Simulation summary

crystal	system	functional	remark	result
TiO2 (structure type: anatase)	monodomain I41/amd phase under +0.5% (001) epitaxial strain, ideal anatase axes chosen so that a ≤ b, 0 K, lattice vectors fixed	PBEsol	the same calculation in r2SCAN+rVV10 missed its lab check	effective dielectric constant perpendicular to the film plane over a ±1 MV/cm field range 29.4; change in out-of-plane polarization from 0 to 1 MV/cm 2.52 μC/cm2; stored energy density U (E = 1 MV/cm, out of plane) 1.26 J/cm³
rutile TiO2 with 1 Al for Ti and 1 F for O in 8 formula units	lowest arrangement found, (001) film at +2% biaxial strain, space group Cm, the ideal rutile cell's axes a ≤ b, single domain at 0 K and fixed strain	PBEsol	the same calculation in r2SCAN+rVV10 missed its lab check; the cell is polar, so this may be a frozen ferroelectric's response; undoped rutile TiO2 comes out much too soft	effective dielectric constant perpendicular to the film plane over a ±1 MV/cm field range 172; out-of-plane induced polarization at 1 MV/cm (stiffer sense) 13.28 μC/cm2; stored energy density U (E = 1 MV/cm, out of plane, stiffer polarity) 5.49 J/cm³
rutile TiO2–HfO2 with (110) superlattice ordering	1 and 1 cation planes in turn, stress-free, space group Pm, the ideal rutile cell's axes a ≤ b, single domain at 0 K and fixed strain	LDA	the same calculation in r2SCAN+rVV10 missed its lab check; the cell is polar, so this may be a frozen ferroelectric's response; undoped rutile TiO2 comes out much too soft	dielectric constant κ normal to the layers, averaged over the field range ±1 MV/cm 44.5; P(1 MV/cm) − P(0) normal to the layers 3.85 μC/cm2; stored energy density U at 1 MV/cm along the stacking direction 1.91 J/cm³
rutile TiO2–GeO2 with (101) superlattice ordering	alternating 1 and 1 cation planes, relaxed to zero stress, space group P21/c, ideal rutile axes, single-domain response at constant strain and 0 K	r2SCAN+rVV10 with PBEsol's Born charges and ε∞	this method missed its lab check; undoped rutile TiO2 comes out much too soft	dielectric constant κ normal to the layers, averaged over the field range ±1 MV/cm 39.8; P(1 MV/cm) − P(0) normal to the layers 3.43 μC/cm2; stored energy density U at 1 MV/cm along the stacking direction 1.72 J/cm³
rutile TiO2	(100) film strained 50% of the way to the lattice of MoO2, space group C2, the ideal rutile cell's axes, single domain at 0 K and fixed strain	PBEsol	the same calculation in r2SCAN+rVV10 missed its lab check; its symmetry isn't settled; undoped rutile TiO2 comes out much too soft	effective dielectric constant perpendicular to the film plane over a ±1 MV/cm field range 195; change in out-of-plane polarization from 0 to 1 MV/cm 17.18 μC/cm2; stored energy density U (E = 1 MV/cm, out of plane) 9.19 J/cm³
rutile-structured TiO2 with 1 aluminum substituted for titanium and 1 interstitially incorporated lithium per 8 formula units	most stable configuration found, fully relaxed cell, P1 symmetry, parent rutile axes a ≤ b, monodomain response at 0 K and fixed strain	PBEsol	the same calculation in r2SCAN+rVV10 missed its lab check; the cell is polar, so this may be a frozen ferroelectric's response; undoped rutile TiO2 comes out much too soft	relative permittivity εr in the c direction from the D–E chord between ±1 MV/cm 116; electric polarisation induced by a 1 MV/cm field in the less polarisable sense of the c axis 9.71 μC/cm2; electrostatic energy density stored under a c-axis field of 1 MV/cm in the stiffer sense 4.73 J/cm³; induced dipole moment per unit volume at 1 MV/cm along +c or −c, whichever is dielectrically softer 10.66 μC/cm2; energy stored per unit volume at 1 MV/cm with the field along c in the more easily polarised sense 5.36 J/cm³
anatase TiO2 with 1 Sn for Ti in 8 formula units	(001) film at +2% biaxial strain, space group P2, the ideal anatase cell's axes a ≤ b, single domain at 0 K and fixed strain	r2SCAN+rVV10 with PBEsol's Born charges and ε∞	this method missed its lab check; functionals disagree on whether it's polar	effective dielectric constant perpendicular to the film plane over a ±1 MV/cm field range 26.5; change in out-of-plane polarization from 0 to 1 MV/cm 2.26 μC/cm2; stored energy density U (E = 1 MV/cm, out of plane) 1.12 J/cm³
Sc-doped rutile TiO2 with 2 Sc replacing Ti and 1 O vacancy per 8 formula units	stress-free orthorhombic cell (Imm2), most stable ordering examined, axes of the rutile prototype with a ≤ b, constant-strain values for one domain at 0 K	LDA	the same calculation in r2SCAN+rVV10 missed its lab check; undoped rutile TiO2 comes out much too soft	relative permittivity εr in the c direction from the D–E chord between ±1 MV/cm 38.9; ΔPc at 1 MV/cm 3.36 μC/cm2; stored energy density ∫E dP from 0 to 1 MV/cm along c 1.68 J/cm³
NaCl-type SrO–BaO superlattice with (110) orientation	1 and 1 cation planes in turn, stress-free, space group P4mm, pseudocubic axes a ≤ b, single domain at 0 K and fixed strain	LDA	not checked against measurements; functionals disagree on how polar it is; the cell is polar, so this may be a frozen ferroelectric's response	dielectric constant κ normal to the layers, averaged over the field range ±1 MV/cm 38.7; P(1 MV/cm) − P(0) normal to the layers 3.34 μC/cm2; stored energy density U at 1 MV/cm along the stacking direction 1.66 J/cm³
NaCl-type MgO–CaO superlattice with (001) orientation	3 and 1 cation planes in turn, stress-free, space group P4/mmm, pseudocubic axes a ≤ b, single domain at 0 K and fixed strain	PBEsol	not checked against measurements; r2SCAN+rVV10 misses the rise in permittivity seen in real (Be,Mg)O films	dielectric constant κ normal to the layers, averaged over the field range ±1 MV/cm 14.8; P(1 MV/cm) − P(0) normal to the layers 1.22 μC/cm2; stored energy density U at 1 MV/cm along the stacking direction 0.61 J/cm³
perovskite LaScO3	stress-free, space group Pnma, pseudocubic axes a ≤ b ≤ c, single domain at 0 K and fixed strain	r2SCAN+rVV10 with PBEsol's Born charges and ε∞	not checked against measurements	large-signal εr (E ∥ a, ±1 MV/cm) 29.7; electric-field-induced polarisation in the a direction at 1 MV/cm 2.54 μC/cm2; dielectric energy density under a field of 1 MV/cm applied along a 1.27 J/cm³
perovskite CaTiO3	(111) film at +2% biaxial strain, space group Pc, pseudocubic axes a ≤ b ≤ c, single domain at 0 K and fixed strain	LDA	the same calculation in r2SCAN+rVV10 missed its lab check; the cell is polar, so this may be a frozen ferroelectric's response; r2SCAN+rVV10 overestimates undoped CaTiO3's permittivity	effective dielectric constant perpendicular to the film plane over a ±1 MV/cm field range 214; out-of-plane induced polarization at 1 MV/cm (stiffer sense) 17.48 μC/cm2; stored energy density U (E = 1 MV/cm, out of plane, stiffer polarity) 7.28 J/cm³